[GFN1-xTB (tight binding)] indium gallium aluminum phosphide (InGaAlP3) (Cm): θD from elastic constants = 355.0 K
[DFT (PBEsol)] LiCu2AsS4 (I-42m): θD from elastic constants = 326.1 K